Relaxed structures from a DFT study of the gas-phase protolysis AlF3 + CH3SH → Al(CH3S)F2 + HF

They can include metastable forms and fragments. Learned potentials proposed many of the starting structures.

A free molecule (1 Al, 1 C, 2 F, 3 H and 1 S atoms, singlet), relaxed in ωB97X-D3(BJ):
8
pbc="F F F"
Al 0.219 -0.021 -1.661
C -0.226 -0.076 1.346
H -0.952 0.747 1.361
H -0.338 -0.668 2.264
H 0.791 0.334 1.31
S -0.551 -1.203 -0.052
F 0.142 -0.552 -3.214
F 0.914 1.44 -1.355

The reactants' complex (1 Al, 1 C, 3 F, 4 H and 1 S atoms, singlet), relaxed in ωB97X-D3(BJ):
10
pbc="F F F"
Al 0.636 0.152 -1.542
F 1.665 -0.816 -2.404
F -0.923 0.346 -2.083
F 1.299 1.477 -0.785
C -0.867 0.072 1.24
H -1.076 -0.259 2.265
H -1.802 0.148 0.671
H -0.35 1.039 1.225
S 0.126 -1.176 0.387
H 1.292 -0.983 1.026
